First-principles data

Within DFT-r2SCAN, the Zn_Al defect in Pd3Al (P4/mbm) (1 in 8) is found to have a density of states within about 0.4 eV of the Fermi level of 0.591 states/eV per atom.
Within DFT-HSE06, the neutral Vac_Si defect (site 1 of 3) in La2RhNi3Si4 (P-4m2) (30-atom cell) is found to have a density of states within about 0.4 eV of the Fermi level of 0.457 states/eV per atom.
Within DFT-r2SCAN, La2RhAl4Ge2 (C2/m) is found to have a density of states within about 0.4 eV of the Fermi level of 0.403 states/eV per atom.
Within DFT-PBEsol, the (100) surface of CeCoGe3 (I4mm) (6.4 Å film) is found to have a surface energy of 1.26 J/m2.
The (110) surface of CsNaMgO2 (C2/c) (10.0 Å film) was studied in DFT (LDA), where its calculated smallest direct gap equals 1.657 eV.
The Ge_Mn defect (5-fold site) in trimanganese dinitride (P4/mmm) (1 in 24) was studied in r²SCAN+rVV10, where its substitution energy equals 3.21 eV.
Within OFR2, Ag substituting for Mg (12-fold site) in Mg2Si (Pnma) (1 in 16) is found to have a density of states within about 0.4 eV of the Fermi level of 0.242 states/eV per atom.
Within HSE12s, a (100)-oriented surface of ZrTaCoSi2 (I-4m2) (5.7 Å film) is found to have a net magnetic moment of 0.12 μB/atom.
The neutral B_Se defect (site 3 of 4) in K2B2Se7 (P-1) (44-atom cell, from the pure elements) was studied in DFT-r2SCAN, where its formation energy equals 2.54 eV.
Within DFT-HSE06, LaAlB2O6 (R-3) is found to have a lattice constant a of 4.792 Å and a lattice constant c of 15.88 Å.
The Bi_Sb defect in Y3SbO7 (Cmcm) (1 in 4) was studied in BLYP (remark: doubtful: it includes the strain energy of another functional's geometry), where its substitution energy equals 2.71 eV.
A (001)-oriented surface of AuAsTe (C2/m) (6.6 Å film) was studied in mTASK, where its ionization energy equals 4.58 eV.
The Li_Pd defect in SrPd2GeP (I4mm) (1 in 10) was studied in DFT-r2SCAN, where its density of states within about 0.4 eV of the Fermi level equals 0.411 states/eV per atom.
Within DFT-r2SCAN, the Ag_Ru defect in MoRu4Al3 (I4/mmm) (1 in 16) is found to have a density of states within about 0.4 eV of the Fermi level of 0.274 states/eV per atom.
Within DFT-PBEsol, BiSb7O14 (P1) is found to have a mean electron effective mass of 0.85 m_e.
Ba2MgAl2As4 (C2/m) was studied in DFT-r2SCAN, where its formation energy equals -1.00 eV/atom.
The Co_Mo defect in Mo2GaC MAX phase (1 in 16) was studied in r²SCAN-L, where its density of states within about 0.4 eV of the Fermi level equals 0.595 states/eV per atom.
A (10-10)-oriented surface of TiNbSi (P-62m) (11.7 Å film) was studied in DFT-r2SCAN, where its surface energy equals 2.60 J/m2.
Within DFT-r2SCAN, the neutral Vac_N defect (site 2 of 6) in Ga3Al4BN8 (Cm) (48-atom cell) (remark: doubtful: the cell isn't fully relaxed) is found to have a calculated widest gap near the Fermi level of 2.300 eV and a calculated gap between filled and empty levels of 0.595 eV.
NbRhSb (F-43m) was studied in MACE-MPA-0 (machine-learned potential), where its formation energy equals -0.37 eV/atom.
Within DFT-HSE06, Sc4Mo4Cr15Co (R3m) is found to have a density of states within about 0.4 eV of the Fermi level of 0.547 states/eV per atom.
A (110)-oriented surface of WCo3Al2 (P4/mmm) (3.9 Å film) was studied in DFT-PBEsol, where its surface energy equals 2.72 J/m2.
Ba4Cd2AsP3 (Cm) was studied in DFT-HSE06, where its energy of mixing from Ba2CdAs2 and Ba2CdP2 in the Ibam structure equals 0.633 meV/atom.
Within DFT-HSE06, SrNi4O8 (R-3m) is found to have a largest spin moment on one atom of 1.675 μB.